rev-vdW-DF2//r²SCAN+rVV10 predicts that the etch step (*O)3SiF + HF(g) + H2O(g) → (*O)2SiF2 + *OH + H2O(g) (HF breaking the Si-O back bond, with H2O as the proton's relay) on α-cristobalite SiO2(101) with 4.9 single silanols per nm² (1.63 nm² cell) (remark: not checked against measurements; a better way to the gas may need less) has a product desorption energy of 0.47 eV.